DFT (r2SCAN) gives orthorhombic strontium nickel platinum silicide (SrNi4PtSi3) (Cmcm) a formation energy of -0.65 eV per atom.